{"compound": "GaN", "space_group": "P63mc", "system": "Co on Ga's site at the threading edge (a-type) dislocation, Burgers vector 1/3⟨11-20⟩, line along [0001], glide plane (1-100), core structure: 8 ring, one defect per 10.4 Å of line", "method": "r2SCAN", "remark": "this method missed its lab check in Si; the clean core has a lower form, which was corrected for", "dislocation binding energy for a Fermi level 0.5 eV above the valence band maximum, positive if attractive [eV]": 1.09, "dislocation binding energy for a Fermi level 2.03 eV above the valence band maximum, positive if attractive [eV]": 0.89}
{"compound": "cubic Nb", "space_group": "Im-3m, No. 229", "system": "zinc replacing niobium at the pure screw (1/2)⟨111⟩ dislocation, b = 1/2⟨111⟩, line direction ⟨111⟩, defect spacing of 8.5 Å along the line", "method": "PBEsol", "remark": "the same calculation in r2SCAN missed its lab check in other metals", "defect–dislocation binding energy, positive for attraction [eV]": 0.10}
{"compound": "cubic InP", "space_group": "F-43m, No. 216", "system": "interstitial Cu at the perfect screw dislocation, Burgers vector 1/2⟨110⟩, line along ⟨110⟩, core structure: glide set, reconstructed with a double period, one defect per 16.7 Å of line", "method": "r2SCAN", "remark": "this method missed its lab check in Si; the core shifts or is rebuilt, so it depends on the defects' spacing", "binding energy to the dislocation in charge state +1 (positive = attractive) [eV]": 0.86}
{"compound": "BAs", "space_group": "F-43m", "system": "In on B's site at the As core of the 90° Shockley partial, Burgers vector 1/6⟨112⟩, line along ⟨110⟩, glide plane (111), core structure: glide set, with the double-period reconstruction, one defect per 13.5 Å of line", "method": "HSE06 on r2SCAN geometries", "remark": "the same calculation in r2SCAN missed its lab check in Si; the core shifts or is rebuilt, so it depends on the defects' spacing; includes the potential of a charged line, which depends on the cell", "dislocation binding energy for a Fermi level 0.13 eV above the valence band maximum, positive if attractive [eV]": 1.93, "dislocation binding energy for a Fermi level 0.89 eV above the valence band maximum, positive if attractive [eV]": 2.09}
{"compound": "cubic AlAs", "space_group": "F-43m, No. 216", "system": "Al vacancy at the Al-core 90° Shockley partial, Burgers vector 1/6⟨112⟩, line along ⟨110⟩, glide plane (111), core structure: glide set, with the double-period reconstruction, one defect per 16.1 Å of line", "method": "r2SCAN", "remark": "this method missed its lab check in Si; includes the potential of a charged line, which depends on the cell", "dislocation binding energy for a Fermi level 0.78 eV above the valence band maximum, positive if attractive [eV]": 3.58, "dislocation binding energy for a Fermi level 1.29 eV above the valence band maximum, positive if attractive [eV]": 2.02}
{"compound": "cubic Si", "space_group": "Fd-3m, No. 227", "system": "Sn substituting for Si at the vacancy-type Frank partial dislocation, Burgers vector 1/3⟨111⟩, line along ⟨110⟩, fault plane (111), core structure: 5/7 ring, with every atom fourfold, one defect per 15.4 Å of line", "method": "r2SCAN", "remark": "this method missed its lab check", "binding energy to the dislocation in charge state 0 (positive = attractive) [eV]": 0.69}
{"compound": "cubic GaAs", "space_group": "F-43m, No. 216", "system": "Zn_Ga substitutional defect in the Ga core of a pure-edge Lomer dislocation, Burgers vector 1/2⟨110⟩, line along ⟨110⟩, glide plane (001), core structure: 5/7 ring, one defect per 16.0 Å of line", "method": "dielectric-dependent r2SCAN hybrid on r2SCAN geometries", "remark": "the same calculation in r2SCAN missed its lab check in Si; may be much too strong, as the cell's other dislocations add to the shear; includes the potential of a charged line, which depends on the cell; the crystal between the cell's cores is strongly sheared", "binding energy to the dislocation in charge state -1 (positive = attractive) [eV]": 0.07}
{"compound": "hexagonal SiC", "space_group": "P6_3mc, No. 186", "system": "Cl_C at an a-type edge threading dislocation, 4H stacking, [0001] line with b = 1/3⟨11-20⟩, glide on (1-100), lowest-energy reconstruction found for the core, single defect per 10.1 Å length of dislocation", "method": "dielectric-dependent r2SCAN hybrid on r2SCAN geometries", "remark": "the same calculation in r2SCAN missed its lab check in Si; may not be converged with the cell's size; a better reconstructed core would probably bind less", "binding energy to the dislocation (positive = attractive) for a mid-gap Fermi level, charge state +1 at the core and +3 in the bulk [eV]": 6.12}
{"compound": "cubic Ag", "space_group": "Fm-3m, No. 225", "system": "substitutional Hf (Ag site) at the 1/2⟨110⟩ dislocation of edge character, 1/2⟨110⟩(111) slip system, dislocation line along ⟨112⟩, one defect every 9.9 Å along the dislocation", "method": "PBEsol", "remark": "the same calculation in r2SCAN missed its lab check", "defect–dislocation binding energy, positive for attraction [eV]": 0.06}
{"compound": "cubic GaSb", "space_group": "F-43m, No. 216", "system": "substitutional B on the Ga site at the Sb-core 30° Shockley partial, Burgers vector 1/6⟨112⟩, line along ⟨110⟩, glide plane (111), core structure: glide set, with its core atoms paired along the line, one defect per 17.3 Å of line", "method": "dielectric-dependent r2SCAN hybrid on r2SCAN geometries", "remark": "the same calculation in r2SCAN missed its lab check in Si; an electronic state is unsure", "binding energy to the dislocation in charge state 0 (positive = attractive) [eV]": 0.26}
{"compound": "Ta", "space_group": "Im-3m", "system": "Al on Ta's site at the 1/2⟨111⟩ 71° mixed dislocation, Burgers vector 1/2⟨111⟩, line along ⟨111⟩, glide plane (110), one defect per 8.5 Å of line", "method": "PBEsol", "remark": "the same calculation in r2SCAN missed its lab check", "defect–dislocation binding energy, positive for attraction [eV]": 0.55}
{"compound": "cubic GaP", "space_group": "F-43m, No. 216", "system": "copper interstitial at the P-core Lomer edge dislocation, Burgers vector 1/2⟨110⟩, line along ⟨110⟩, glide plane (001), core structure: 5/7 ring, one defect per 15.4 Å of line", "method": "r2SCAN", "remark": "this method missed its lab check in Si; may be much too strong, as the cell's other dislocations add to the shear; includes the potential of a charged line, which depends on the cell; the crystal between the cell's cores is strongly sheared", "binding energy to the dislocation in charge state +1 (positive = attractive) [eV]": 0.11, "binding energy to the dislocation in charge state -1 (positive = attractive) [eV]": 2.24}
{"compound": "hexagonal AlN", "space_group": "P6_3mc, No. 186", "system": "Sn replacing Al at a mixed edge–screw threading dislocation with an a+c Burgers vector, Burgers vector b = 1/3⟨11-23⟩, ξ ∥ [0001], glide plane (1-100), most stable core structure found, defect spacing of 10.0 Å along the dislocation line", "method": "dielectric-dependent r2SCAN hybrid on r2SCAN geometries", "remark": "the same calculation in r2SCAN missed its lab check in Si; may not be converged with the cell's size", "binding energy to the dislocation (positive = attractive) for a mid-gap Fermi level, charge state -1 at the core and +1 in the bulk [eV]": 1.51}
{"compound": "cubic W", "space_group": "Im-3m, No. 229", "system": "Re substituting for W at a ⟨100⟩ edge dislocation, ⟨100⟩(011) slip system, dislocation line along ⟨011⟩, one defect every 8.9 Å along the dislocation", "method": "RPBE on PBEsol geometries", "remark": "the same calculation in r2SCAN missed its lab check", "defect–dislocation binding energy, positive for attraction [eV]": 0.76}
{"compound": "cubic Ge", "space_group": "Fd-3m, No. 227", "system": "Zn replacing Ge at the 90° Lomer dislocation, Burgers vector 1/2⟨110⟩, line along ⟨110⟩, glide plane (001), core structure: 5/7 ring, one defect per 16.1 Å of line", "method": "dielectric-dependent r2SCAN hybrid on r2SCAN geometries", "remark": "the same calculation in r2SCAN missed its lab check in Si; an electronic state is unsure; the crystal between the cell's cores is strongly sheared", "binding energy to the dislocation in charge state -2 (positive = attractive) [eV]": 1.01}
{"compound": "cubic C", "space_group": "Fd-3m, No. 227", "system": "substitutional Ti on the C site at the 90° Shockley partial dislocation, Burgers vector 1/6⟨112⟩, line along ⟨110⟩, glide plane (111), core structure: glide set, with the double-period reconstruction, one defect per 10.1 Å of line", "method": "dielectric-dependent r2SCAN hybrid on r2SCAN geometries", "remark": "the same calculation in r2SCAN missed its lab check in Si", "binding energy to the dislocation in charge state 0 (positive = attractive) [eV]": 4.14}
{"compound": "ZnTe", "space_group": "F-43m", "system": "Cd on Zn's site at the perfect screw dislocation, Burgers vector 1/2⟨110⟩, line along ⟨110⟩, lowest core structure found, one defect per 17.3 Å of line", "method": "r2SCAN", "remark": "this method missed its lab check in Si", "dislocation binding energy for a Fermi level 0.12 eV above the valence band maximum, positive if attractive [eV]": 0.21, "dislocation binding energy for a Fermi level 1.45 eV above the valence band maximum, positive if attractive [eV]": 0.21}
{"compound": "cubic Au", "space_group": "Fm-3m, No. 225", "system": "Bi solute substituting for Au at the 60° dislocation with Burgers vector 1/2⟨110⟩, 1/2⟨110⟩(111) slip system, dislocation line along ⟨110⟩, one defect every 8.7 Å along the dislocation", "method": "r2SCAN on PBEsol geometries", "remark": "this method missed its lab check in other metals", "defect–dislocation binding energy, positive for attraction [eV]": 0.42}
{"compound": "ZnS", "space_group": "F-43m", "system": "S on Zn's site at the Zn core of the 30° Shockley partial, Burgers vector 1/6⟨112⟩, line along ⟨110⟩, glide plane (111), core structure: glide set, unreconstructed, one defect per 15.2 Å of line", "method": "HSE06 on r2SCAN geometries", "remark": "the same calculation in r2SCAN missed its lab check in Si", "binding energy to the dislocation in charge state 0 (positive = attractive) [eV]": 1.66}
{"compound": "hexagonal ZnO", "space_group": "P6_3mc, No. 186", "system": "Sn_Zn at an a-type edge threading dislocation, Burgers vector 1/3⟨11-20⟩, line along [0001], glide plane (1-100), core structure: 8 ring, one defect per 10.4 Å of line", "method": "dielectric-dependent r2SCAN hybrid on r2SCAN geometries", "remark": "the same calculation in r2SCAN missed its lab check in Si", "binding energy to the dislocation in charge state +2 (positive = attractive) [eV]": 1.17}